PBEsol on r2SCAN geometries gives a Cd atom occupying a N lattice site in TiTaN$_2$ (I4$_1$/amd) (ordered alloy) (remark: not checked against measurements) a solution energy (against bulk Cd and N2) of 9.97 eV.
r2SCAN gives a Mn interstitial defect in TiSi$_2$ (Cmcm) (remark: not checked against measurements) a solution energy (against bulk Mn) of 0.99 eV.
r2SCAN+rVV10 on rescaled r2SCAN geometries predicts that an Ar interstitial defect in TiSi (Pnma) (lowest-energy site, Ar coordinated by 3 Ti and 1 Si, host Si atoms pushed off their lattice sites, referenced to Ar gas) (remark: not checked against measurements; the small cell strains the interstitial, raising its energy) has a solution energy (without zero-point energy) of 10.24 eV and a solution energy (with zero-point energy from r2SCAN) of 10.29 eV.
r2SCAN+rVV10 on r2SCAN geometries predicts that a single Co impurity in carbon-doped silicon oxide (SiCOH) with 25% CH$_2$ bridging (total cell charge 0, mean over cells of the lowest-energy site) (remark: not checked against measurements; the glass is a bond-switching model) has a solution energy (against bulk Co) of 3.05 eV and a solution energy (against a free Co atom) of -1.84 eV.
PBEsol on r2SCAN geometries gives a Sn atom occupying a Rh lattice site in RhSi (Pnma) (chemical potentials bounded by the elemental phases or spontaneous vacancy formation, competing compounds not considered) (remark: not checked against measurements) a solution energy (Rh-rich, Sn from bulk Sn) of 3.47 eV and a solution energy (Si-rich, Sn from bulk Sn) of 1.70 eV.
PBEsol on rescaled r2SCAN geometries gives an Ar interstitial defect in PtAl$_2$ (Fm-3m) (Ar replaces Pt and the displaced Pt goes off-lattice (lowest-energy site), 8 Al/1 Pt neighbours, vs. Ar gas) (remark: not checked against measurements; the lowest interstitial has a host atom off its site, which may take a high barrier to reach; in the undisturbed crystal it would dissolve less, bind to vacancies much more strongly and perhaps move faster) a solution energy (without zero-point energy) of 4.49 eV and a solution energy (with zero-point energy from r2SCAN) of 4.52 eV.
rev-vdW-DF2 on r2SCAN+rVV10 geometries predicts that one H2 molecule in a-WO$_3$ (most stable site in a single supercell, center 2.9 Å from the nearest unperturbed host atom, shortest guest–host distance d(H–O) = 2.67 Å) (remark: not checked against measurements; a learned potential made the glass; its cells are open ones, with large voids; a structure isn't fully relaxed) has a solution energy (from the free gas, negative if bound) of -0.11 eV.
r2SCAN gives Cd on Si's site in CoSi2 (Fm-3m) (remark: not checked against measurements) a solution energy (against bulk Cd and bulk Si) of 2.72 eV.
r2SCAN gives an O interstitial defect in ZrB$_2$ (P6/mmm) (energetically favored site, oxygen surrounded by 2 B, supplied by H$_2$O decomposition giving off H$_2$) (remark: not checked against measurements) a solution energy (without zero-point energy) of 3.77 eV and a solution energy (with zero-point energy) of 3.59 eV.
r2SCAN+rVV10 on r2SCAN geometries gives interstitial Ti in amorphous SiO$_2$ (q = +1 e, Fermi level in mid-gap, arithmetic mean over the global-minimum sites of the cells) (remark: not checked against measurements; a learned potential made the glass) a solution energy (against bulk Ti) of 0.54 eV and a solution energy (against a free Ti atom) of -4.34 eV.
optB86b-vdW on r2SCAN geometries predicts that Si on Al's site in Mo3Al (Pm-3n) (rich limits set by the pure elements or spontaneous vacancies, ignoring other compounds) (remark: not checked against measurements) has a solution energy (Mo-rich, Si from bulk Si) of -1.23 eV and a solution energy (Al-rich, Si from bulk Si) of -0.32 eV.
RPBE on r2SCAN geometries predicts that Ti on Si's site in Ni2Si (Pnma) (rich limits set by the pure elements or spontaneous vacancies, ignoring other compounds) (remark: not checked against measurements) has a solution energy (Ni-rich, Ti from bulk Ti) of -1.03 eV and a solution energy (Si-rich, Ti from bulk Ti) of 0.52 eV.